Q: What does r2SCAN give for Ga₃Fe in P4₂/mnm, #136 (+4.5% shear strain between [100] and [001])?
A: The average electron effective mass is 0.97 m_0.

Q: What does HSE06 give for ScCsS₂ in P6₃/mmc, #194 (at 0.5 GPa)?
A: The average electron effective mass is 0.51 m_0.

Task: estimate the PBEsol result for Cd₂AuAg₃O₈ in P1̄, #2.
Answer: average electron effective mass 3.46 m_0

Q: What does rVV10 give for C₆H₆N₂O₄S in Cc, #9 (at 3 GPa) (remark: doubtful)?
A: The average electron effective mass is 4.29 m_0.

Q: What does LDA give for Hg₃SnS₄ in P4̄3m, #215?
A: The average electron effective mass is 0.27 m_0.

Task: estimate the PBEsol result for GaInNa₂Te₄ in Amm2, #38.
Answer: average electron effective mass 0.13 m_0

Q: What does PBEsol give for Bi₂NaLiS₄ in P2/m, #10?
A: The average electron effective mass is 0.25 m_0.

Q: What does SOGGA give for Zn₃CdSe₃Te in R3m, #160 (on the lattice of MgZn3Se3Te)?
A: The average electron effective mass is 0.07 m_0.

Task: estimate the r2SCAN result for Al₇Sb₅As₂ in R3m, #160 (+2% biaxial strain in the (0001) plane).
Answer: average electron effective mass 0.21 m_0

Task: estimate the r2SCAN+D3(BJ) result for ZrGeO₄ in P4/nbm, #125.
Answer: average electron effective mass 1.19 m_0

Task: estimate the rVV10 result for C₁₃H₁₀N₄Te₅ in C2, #5 (+0.75% biaxial strain in the (010) plane) (remark: doubtful).
Answer: average electron effective mass 3.32 m_0

Task: estimate the optB88-vdW result for CsB3S5 in P1 (-1.5% uniaxial strain along [100]).
Answer: average electron effective mass 1.16 m_0

Task: estimate the SCAN+rVV10 result for Zr3Si2GeN8 in Cm (at 10 GPa).
Answer: average electron effective mass 0.29 m_0

Task: estimate the mTASK result for InCd₂AgSe₄ in Cm, #8.
Answer: average electron effective mass 0.15 m_0

Q: What does r2SCAN give for Al₄GaPSb₄ in R3m, #160?
A: The average electron effective mass is 0.14 m_0.

Q: What does r2SCAN+D3(BJ) give for SiH₃F₂NOS in P1̄, #2 (at 0.5 GPa)?
A: The average electron effective mass is 0.83 m_0.